{"compound": "La2Co3NiP4", "space_group": "P-4m2", "system": "(100) surface, ending in LaCo2P2 over LaCoNiP2 and, on the other side, ending in LaCoNiP2 over LaCo2P2", "method": "r²SCAN", "surface energy γ̄ (mean of top and bottom surfaces) [J/m2]": 1.29, "azimuthally averaged mean surface stress (tensile > 0) [N/m]": 2.2}
{"compound": "Cd5TeS4(001) surface", "space_group": "I-4m2", "system": "top layer a half-occupied layer of Cd, then S, Cd, S, Cd, S, Cd and S and, on the other side, top layer a half-occupied layer of Cd, then Te", "method": "r2SCAN+rVV10", "surface energy γ̄ (mean of top and bottom surfaces) [J/m2]": 0.58, "E_SS − E_V (filled surface states) [eV]": 0.11, "azimuthally averaged mean surface stress (tensile > 0) [N/m]": -0.2}
{"compound": "Ge2Se3S(40-1) surface", "space_group": "Cm", "system": "top layer Se, then Se and, on the other side, top layer Se, then S", "method": "r2SCAN+rVV10", "surface energy γ̄ (mean of top and bottom surfaces) [J/m2]": 0.14, "azimuthally averaged mean surface stress (tensile > 0) [N/m]": 0.0}
{"compound": "Cd3Se2S(010) surface", "space_group": "Cc", "system": "top layer Cd2Se2, then Cd2SeS and, on the other side, top layer Cd2SeS, then Cd2SeS", "method": "r2SCAN+rVV10", "surface energy γ̄ (mean of top and bottom surfaces) [J/m2]": 0.50, "azimuthally averaged mean surface stress (tensile > 0) [N/m]": 0.3}
{"compound": "TiAu(001) surface", "space_group": "P4/mmm", "system": "top layer Au, then Ti and, on the other side, top layer Ti, then Au", "method": "r²SCAN", "surface energy γ̄ (mean of top and bottom surfaces) [J/m2]": 1.83, "azimuthally averaged mean surface stress (tensile > 0) [N/m]": 0.2}
{"compound": "MnIr4", "space_group": "I4/m", "system": "(101) surface, ending in Mn over Ir and, on the other side, ending in Ir over Ir, Ir and Ir", "method": "r²SCAN", "surface energy γ̄ (mean of top and bottom surfaces) [J/m2]": 2.80, "azimuthally averaged mean surface stress (tensile > 0) [N/m]": 1.7}
{"compound": "Ag2MgSiS4(112) surface", "space_group": "I-4", "system": "top layer S, then 2 S and, on the other side, top layer S, then Ag2MgSi", "method": "r²SCAN", "surface energy γ̄ (mean of top and bottom surfaces) [J/m2]": 0.59, "E_SS − E_V (filled surface states) [eV]": 0.54, "azimuthally averaged mean surface stress (tensile > 0) [N/m]": 0.0}
{"compound": "Sr3TiRuO7", "space_group": "I4mm", "system": "(101) surface, ending in half a plane of Sr over O, Sr, O and TiO and, on the other side, ending in half a plane of Sr over O, Sr, O and RuO", "method": "r²SCAN", "surface energy γ̄ (mean of top and bottom surfaces) [J/m2]": 1.17, "azimuthally averaged mean surface stress (tensile > 0) [N/m]": 1.6}
{"compound": "alpha-Fe6Ga5(11-1) surface", "system": "top layer a half-occupied layer of Ga, then Ga, Fe, Ga, Fe, 2 Ga and Fe and, on the other side, top layer Fe, then a half-occupied layer of Ga and Fe", "method": "r²SCAN", "surface energy γ̄ (mean of top and bottom surfaces) [J/m2]": 1.74, "azimuthally averaged mean surface stress (tensile > 0) [N/m]": 1.6}
{"compound": "Sr5In3", "space_group": "I4/mcm", "system": "(001) surface, ending in In over 2 Sr and, on the other side, ending in 2 Sr over SrIn2", "method": "r²SCAN", "surface energy γ̄ (mean of top and bottom surfaces) [J/m2]": 0.49, "azimuthally averaged mean surface stress (tensile > 0) [N/m]": -0.7}
{"compound": "Ca2Au3GaAl4(001) surface", "space_group": "P-4m2", "system": "top layer Au, then 2 Al and, on the other side, top layer Ca, then Al", "method": "r²SCAN", "surface energy γ̄ (mean of top and bottom surfaces) [J/m2]": 1.26, "azimuthally averaged mean surface stress (tensile > 0) [N/m]": 0.6}
{"compound": "Mg2NiCu3(0001) surface", "space_group": "R-3m", "system": "top layer 3 Cu, then Mg and, on the other side, top layer Mg, then Ni", "method": "r²SCAN", "surface energy γ̄ (mean of top and bottom surfaces) [J/m2]": 1.51, "azimuthally averaged mean surface stress (tensile > 0) [N/m]": 0.1}